Relaxed structures from a DFT study of interstitial N near the interface of SiO2 on Si3N4

They can include metastable forms and reference structures, such as a clean host or a free molecule. Learned potentials proposed many of the starting structures, and made any amorphous part.

A periodic cell (H22N163O150Si194, charge -1), relaxed in HSE06:
529
Lattice="11.3 11.3 0 -11.3 11.3 0 0.0291 0.0511 25.4063" pbc="T T T"
O -4.998 10.146 0.145
O 6.308 10.146 0.13
Si 6.876 8.628 0.232
Si -4.433 8.626 0.251
Si -8.074 9.73 0.316
Si 3.222 9.727 0.298
O -0.807 10.593 0.334
O 10.498 10.597 0.342
N 1.795 17.778 0.341
O -2.309 5.923 0.378
N 1.796 6.471 0.352
N -0.574 7.869 0.446
O -2.282 17.197 0.35
N -0.576 19.176 0.426
Si -1.662 2.258 0.707
Si -1.666 13.551 0.697
O 5.004 5.917 0.788
N -7.106 8.367 0.822
N 4.198 8.367 0.801
O 4.998 17.219 0.793
N 1.68 9.27 0.865
O -0.218 14.254 0.931
N 1.682 20.575 0.876
O -0.211 2.952 0.953
Si 1.159 2.029 1.077
N -7.516 11.148 1.097
N 3.785 11.144 1.076
Si 1.153 13.334 1.061
Si -5.165 16.093 1.081
Si 6.13 16.096 1.087
N -2.995 3.103 1.302
Si 3.483 3.838 1.337
Si -5.786 10.913 1.292
Si 5.515 10.911 1.277
N -3 14.397 1.289
Si 3.483 15.139 1.327
Si -1.292 6.624 1.421
Si -1.284 17.919 1.399
N -5.029 12.34 1.627
N 6.275 12.338 1.62
O -8.739 13.849 1.694
O 2.556 13.853 1.677
N -6.207 14.816 1.729
N 5.091 14.813 1.722
N -4.678 7.964 1.831
N 6.637 7.969 1.813
N -2.034 12.179 1.841
N 9.268 12.18 1.84
Si -0.677 11.137 1.892
Si 10.624 11.138 1.9
N -0.1 5.513 2.008
Si 1.521 6.138 1.972
N -0.089 16.816 1.993
Si 1.529 17.444 1.964
Si -3.523 12.904 2.082
Si 7.778 12.903 2.084
N 0.684 0.887 2.226
N 0.672 12.198 2.216
N 2.716 4.971 2.34
N 2.722 16.277 2.331
N -4.192 5.284 2.433
Si -6.267 8.42 2.383
Si 5.04 8.416 2.361
N -4.177 16.585 2.417
Si 1.307 9.2 2.564
Si 1.312 20.503 2.576
Si -5.777 13.461 2.73
Si 5.52 13.456 2.721
Si -3.266 3.898 2.812
N -6.09 10.06 2.807
N 5.207 10.055 2.789
Si -3.255 15.199 2.8
N -2.157 7.119 2.894
H -1.024 9.065 2.949
N -0.312 9.778 2.853
Si -7.537 11.028 2.894
Si 3.759 11.023 2.876
Si -3.897 18.226 2.936
N -2.143 18.412 2.88
H -1.019 20.358 2.945
N -0.31 21.077 2.86
Si -3.911 6.924 2.955
N 1.469 7.55 3.067
N 1.479 18.853 3.072
H 3.632 6.867 3.426
N 7.074 13.85 3.414
N -4.22 13.856 3.411
Si -0.315 15.924 3.447
Si -0.326 4.63 3.466
N -8.91 10.191 3.517
N 2.38 10.195 3.49
H 3.606 18.202 3.465
N -6.985 12.573 3.643
N 4.308 12.568 3.624
N 0.871 3.435 3.741
N -1.814 3.859 3.749
N -6.91 7.494 3.687
N 4.408 7.467 3.652
N 0.881 14.735 3.727
N -1.8 15.147 3.725
Si 0.714 1.705 3.834
Si 0.705 13.007 3.832
Si 2.383 15.55 3.84
Si 2.375 4.247 3.852
H -1.556 1.918 4.117
H -1.587 13.121 4.12
N -0.831 1.299 4.444
Si -1.657 6.734 4.529
N -0.817 12.587 4.484
Si -1.635 18.021 4.518
N -0.152 6.009 4.641
N -4.498 7.383 4.568
N 6.825 7.363 4.552
N -0.13 17.302 4.627
N 2.401 5.674 4.727
Si 1.332 6.929 4.714
N 2.417 16.974 4.725
Si 1.347 18.225 4.72
N -9.333 12.451 4.9
N 1.962 12.45 4.884
N 3.42 3.534 4.997
N 3.433 14.834 4.977
N -2.874 5.574 5.105
Si 5.237 7.19 5.129
Si -9.403 10.729 5.103
Si 1.891 10.725 5.083
Si -7.773 13.174 5.114
Si 3.522 13.171 5.096
N -2.836 16.855 5.1
Si -6.075 7.208 5.158
H -3.904 13.793 5.206
H 7.418 13.775 5.201
Si -2.253 15.317 5.449
Si -2.28 4.046 5.466
N 0.35 10.405 5.693
N 0.33 21.734 5.671
N -2.07 7.813 5.805
Si -0.966 11.611 5.828
Si 10.289 11.628 5.776
N -2.033 19.089 5.814
Si -3.533 6.869 5.909
Si -3.509 18.145 5.893
Si 3.293 5.002 5.964
N 4.86 5.659 6.002
N -3.254 14.038 5.958
N 8.06 14.034 5.958
Si 3.302 16.289 5.957
N 4.859 16.97 6.019
N 1.833 7.715 6.185
N 3.079 10.154 6.19
N 8.929 10.698 6.242
N 1.856 19.002 6.207
N -8.237 10.157 6.254
N -2.38 10.736 6.273
H 5.535 10.72 6.332
H -0.403 16.257 6.341
H -0.482 5.041 6.404
N -6.252 8.283 6.544
N 5.049 8.272 6.49
H -5.761 10.68 6.453
N -1.082 15.562 6.624
N -1.154 4.335 6.675
Si 3.344 8.54 6.75
N -7.129 12.851 6.694
N 4.162 12.858 6.672
Si -7.955 8.532 6.798
Si -2.034 9.12 6.851
Si 4.27 11.147 6.936
Si -2.003 20.398 6.858
Si -7.033 11.15 6.993
N -0.571 0.867 7.316
N 2.267 5.194 7.37
N -4.311 6.575 7.385
Si 0.416 10.594 7.426
N -0.485 12.117 7.36
N 2.271 16.469 7.367
Si -5.52 16.584 7.425
Si 5.788 16.581 7.431
N -4.301 17.851 7.352
Si 0.357 21.96 7.379
Si 7.46 13.798 7.544
Si -3.832 13.806 7.553
N 6.054 14.854 7.648
Si 1.797 6.821 7.726
N -3.635 9.191 7.699
N 7.69 9.168 7.665
Si -3.327 10.92 7.745
Si 7.969 10.899 7.705
N -5.24 14.861 7.662
Si 1.828 18.095 7.74
Si 6.326 8.139 7.775
Si -4.987 8.156 7.839
N -0.597 9.255 7.881
N -4.514 12.194 7.928
N 6.799 12.183 7.868
N -0.538 20.597 7.929
N -9.672 11.538 8.147
Si -6.631 13.873 8.101
Si 4.655 13.86 8.086
Si -1.001 15.047 8.218
N 0.572 3.179 8.277
Si -1.071 3.799 8.258
N 3.124 7.749 8.285
N 1.696 11.392 8.274
N 0.622 14.405 8.273
N 3.162 18.997 8.324
Si 0.524 1.517 8.416
N -2.383 2.701 8.51
Si 0.63 12.724 8.473
N -2.353 14 8.477
Si 1.943 4.095 8.638
N 4.254 10.822 8.625
Si 1.953 15.36 8.63
N -7.096 10.878 8.719
N 4.868 5.573 8.825
N 4.904 16.857 8.848
N 0.518 6.909 8.899
N -8.045 14.419 8.884
N 3.259 14.395 8.899
N 0.581 18.272 8.935
N 8.867 11.132 9.153
N -2.422 11.164 9.181
Si -5.644 11.706 9.249
Si 5.653 11.692 9.166
N 5.647 8.136 9.337
Si 0.079 8.544 9.252
Si 0.24 19.926 9.284
Si 4.282 7.08 9.378
Si -8.715 11.014 9.447
Si 4.297 18.327 9.441
N -5.689 8.167 9.458
N -1.055 16.139 9.547
N -1.135 4.861 9.601
Si 2.718 10.702 9.622
Si 9.392 12.723 9.568
Si -1.871 12.757 9.566
H -6.071 16.326 9.598
H 5.26 16.284 9.603
N -6.22 13.191 9.725
N 5.077 13.157 9.685
N 1.441 9.489 9.85
N 1.692 20.878 9.858
N -0.228 1.269 9.97
N -0.209 12.582 9.989
H -1.941 16.176 10.027
H -1.883 4.656 10.247
N 1.684 4.846 10.174
Si 0.205 5.73 10.201
N 6.435 10.688 10.236
N 1.703 16.152 10.151
Si 0.238 17.05 10.186
N -4.838 10.672 10.296
Si 3.539 13.558 10.421
Si -7.744 13.663 10.436
Si 5.609 9.259 10.642
Si 8.008 11.128 10.63
Si -3.246 11.197 10.67
N -8.909 12.348 10.686
N 2.401 12.261 10.736
N -0.691 8.621 10.799
Si -5.44 9.164 10.838
N -0.396 20.011 10.873
N 3.743 6.648 10.963
N 3.923 9.492 10.977
N 8.427 12.808 10.96
N -2.862 12.894 10.952
N 3.863 17.8 11.032
H -2.53 18.427 11.054
H -2.678 6.847 11.184
Si 2.92 5.137 11.335
Si 2.921 16.322 11.34
Si 0.617 0.862 11.378
Si 0.822 9.241 11.404
Si 0.649 12.19 11.383
Si 1.174 20.523 11.451
N 3.652 14.773 11.705
N -7.591 14.894 11.701
N -0.211 6.21 11.838
Si -1.47 7.437 11.77
N -0.151 17.574 11.82
Si -1.324 18.881 11.767
Si 3.415 8.111 11.863
O -4.265 8.783 11.928
O 6.636 8.759 11.872
N -6.838 9.187 11.91
N 8.499 10.667 12.221
N -2.611 10.797 12.238
Si -7.547 7.648 12.31
N 1.737 8.092 12.275
N -10.352 10.682 12.27
N 0.78 10.682 12.266
N 2.027 19.322 12.384
Si 8.983 12.371 12.487
Si -2.234 12.514 12.477
N -0.604 1.509 12.614
N -0.544 12.953 12.596
O 2.226 5.507 12.762
O 2.214 16.725 12.76
Si 1.081 6.639 12.912
Si 1.138 17.926 12.918
Si 7.176 9.867 12.967
Si -3.88 9.986 12.998
N -5.24 11.112 13.028
O 5.574 16.024 12.963
O -5.78 16.239 13.108
N 5.837 10.937 13.197
N -1.738 8.118 13.325
N 4.377 8.335 13.283
Si -6.701 10.265 13.305
Si 4.487 14.821 13.258
Si -6.792 14.957 13.283
N -1.616 19.537 13.324
H -1.197 20.457 13.397
H -1.115 8.892 13.528
O -8.047 11.148 13.515
O 7.913 12.862 13.617
O 5.328 13.505 13.615
O -5.877 13.663 13.595
O 3.122 10.853 13.661
O -3.287 12.985 13.651
N -6.674 7.064 13.755
Si 4.49 10.01 13.798
Si 1.527 10.646 13.799
Si -9.602 10.75 13.792
O -3.675 18.042 13.791
Si -5.334 5.961 13.93
O -3.901 6.77 13.919
Si -4.822 12.508 13.94
Si 6.113 6.145 14.026
Si 6.392 12.372 13.981
Si 0.034 1.829 14.144
Si 0.081 13.188 14.138
O 1.075 3.061 14.215
N 4.916 7.352 14.195
O 1.16 14.378 14.208
O 0.837 6.824 14.522
Si -2.935 7.96 14.527
O 0.846 18.183 14.508
Si -2.83 19.273 14.501
O 3.516 3.76 14.61
N 7.492 9.389 14.629
N -3.752 9.479 14.643
O -10.397 11.85 14.631
O 0.865 11.855 14.613
O 3.563 15.047 14.62
O 1.194 9.359 14.687
O 1.535 20.725 14.664
N -6.465 9.567 14.887
O -1.141 2.043 15.213
Si -6.798 7.941 15.241
O -1.068 13.47 15.221
O 6.155 16.472 15.344
Si 2.17 3.295 15.405
Si 2.219 14.58 15.423
Si 1.433 7.991 15.49
N 4.824 9.695 15.471
O -4.941 11.875 15.452
O 6.467 11.868 15.533
O -4.984 16.747 15.467
Si 1.526 19.328 15.451
Si -5.034 10.232 15.614
Si 4.521 8.032 15.716
Si 6.409 10.243 15.792
O 3.042 18.946 15.846
O 2.958 7.729 15.945
O -2.235 7.788 15.974
O -2.21 19.058 15.981
O -8.905 13.191 16.239
O 2.416 13.158 16.231
O -5.69 7.422 16.334
O 1.462 4.359 16.454
O 1.494 15.642 16.47
Si -5.001 5.992 16.724
Si -1.102 1.94 16.817
O -0.847 5.803 16.842
Si -1.06 13.28 16.814
O 5.485 7.443 16.887
O 0.722 8.196 16.927
O -0.821 17.105 16.864
Si -4.957 17.362 16.946
O 0.811 19.567 16.874
Si -2.037 6.813 17.244
O -5.154 9.987 17.225
O -2.536 12.795 17.19
O 0.091 0.98 17.302
O 0.104 12.281 17.292
O 8.739 12.769 17.264
Si -1.986 18.138 17.291
Si 0.143 4.652 17.39
O -3.512 6.127 17.35
O 6.565 10.073 17.409
Si -9.603 12.206 17.37
Si 1.708 12.169 17.357
Si 0.18 15.958 17.41
O -0.807 3.363 17.477
O 1.943 10.538 17.464
O -9.312 10.586 17.465
O -0.765 14.668 17.549
O -3.464 17.506 17.557
O -5.769 16.301 17.793
O 5.453 16.447 17.769
Si 1.198 9.224 18.101
Si 1.238 20.568 18.09
O -6.545 14.009 18.437
O 4.737 14.082 18.381
Si -5.458 10.741 18.631
Si -3.288 13.023 18.587
Si 8.007 13.143 18.644
O 7.329 14.615 18.586
O -1.663 7.519 18.669
Si 5.963 10.821 18.72
O 4.462 11.435 18.723
O -4.449 11.962 18.747
O 2.327 12.818 18.709
O -9.009 12.861 18.729
O -3.956 14.492 18.693
Si 5.83 15.225 18.74
O -1.55 18.873 18.681
O -0.198 9.696 18.782
O -6.917 11.411 18.812
Si -5.439 15.126 18.813
O -0.159 21.057 18.754
O 0.531 5.031 18.898
O 0.583 16.378 18.902
O 6.833 12.133 18.971
Si 3.888 12.91 19.112
O 2.106 8.379 19.18
Si -7.457 12.896 19.169
O 2.107 19.697 19.179
Si -1.323 8.837 19.566
Si -1.262 20.199 19.575
O -2.201 12.711 19.729
O -2.729 9.583 19.8
O 8.616 9.609 19.835
O 9.107 12.877 19.79
O -5.251 9.793 19.935
O 6.088 9.876 20.034
O 3.852 6.536 20.201
O -5.531 15.876 20.236
O 5.761 15.925 20.187
O 3.846 17.863 20.213
Si 0.727 4.944 20.493
Si 2.517 7.444 20.458
Si 0.747 16.257 20.497
Si 2.511 18.768 20.468
O 1.832 3.788 20.726
O -7.393 13.379 20.707
O 3.938 13.384 20.658
O 1.848 15.092 20.711
O 1.32 6.413 20.886
Si -3.927 9.827 20.872
Si 7.435 9.852 20.932
O 1.327 17.728 20.912
Si 4.848 5.593 21.091
O -0.708 8.712 21.075
Si 4.843 16.905 21.083
O -0.62 20.092 21.072
O -0.645 4.541 21.313
Si -2.319 12.253 21.271
Si 9.015 12.317 21.306
O -0.634 15.834 21.294
Si 3.124 3.231 21.521
O -3.638 11.308 21.521
Si 3.143 14.518 21.49
O 7.745 11.321 21.588
O 10.308 11.409 21.637
O 2.879 8.419 21.712
O -1.06 11.33 21.664
O 2.875 19.756 21.712
O 3.995 15.822 21.946
O 3.979 4.536 21.965
O -5.515 6.526 21.993
O 5.794 6.537 21.976
O -4.029 8.695 22.024
O -2.326 13.688 22.028
O -2.338 2.418 22.117
O 7.322 8.693 22.051
Si -0.457 9.919 22.157
Si -0.408 21.3 22.162
O 1.123 10.226 22.361
O -10.133 10.299 22.404
Si -1.246 3.563 22.499
Si -1.249 14.834 22.456
O 2.666 13.747 22.802
O -8.636 13.761 22.837
Si -4.494 7.391 22.886
Si 6.823 7.382 22.882
O -0.006 2.686 23.021
Si -9.086 9.207 22.971
Si 2.195 9.174 22.957
O -0.004 13.972 22.995
O -3.216 6.472 23.283
O -3.209 17.75 23.272
O -1.155 9.428 23.521
O -1.138 20.795 23.506
Si 1.414 2.943 23.703
O -1.94 4.351 23.731
Si 1.419 14.235 23.674
O -1.967 15.603 23.691
O 1.462 15.914 23.74
O 1.455 4.62 23.759
O 1.281 8.121 23.791
O 1.286 19.456 23.791
O 3.68 6.538 24.013
O 3.679 17.846 24.013
O -8.049 9.813 24.07
O 3.223 9.808 24.05
N -5.188 7.783 24.401
N 6.12 7.775 24.392
Si -2.962 16.64 24.436
Si -2.968 5.368 24.454
Si 2.543 5.504 24.591
Si 2.541 16.804 24.581
H -1.761 13.107 24.735
H 9.544 13.126 24.741
O 1.51 1.887 24.927
O 1.512 13.192 24.91
O -4.375 4.759 25.026
O -4.375 16.051 25.018
Si -6.595 7.165 25.144
Si 4.713 7.161 25.135
Si -1.339 9.265 25.11
Si -1.333 20.582 25.091
O 3.351 4.234 25.194
O 3.354 15.539 25.184
O 8.446 8.89 25.329
Si 1.078 7.987 25.384
O -2.859 8.888 25.371
Si 1.08 19.299 25.382
